| crystal | symmetry | case | theory | result |
|---|---|---|---|---|
| tetragonal ZrNb5CN5 | P4mm | uniaxial strain ∥ [001]: +1.6%, transverse dimensions constant | GGA-PBEsol | mean distance to the nearest neighbour 2.190 Å; shortest distance from C to its first shell of neighbours 2.140 Å; longest distance from C to its first shell of neighbours 2.210 Å |
| hexagonal LiNiGa | P-62m | - | LDA | calculated band gap 0.00 eV |
| tetragonal HfSnTe4 | I-4 | +2.4% biaxial (001) strain at constant perpendicular cell length | optB88-vdW | hole mass (harmonic mean over directions) 0.572 m_e |
| orthorhombic Na3HfF8 | Cmcm | biaxial ε∥ = -4.5%, (010) plane | GGA-PBE | lattice constant a 7.186 Å; lattice constant b 14.64 Å; lattice constant c 6.791 Å; density 3.714 g/cm³; mean distance to the nearest neighbour 2.065 Å; longest distance from Hf to its first shell of neighbours 2.017 Å |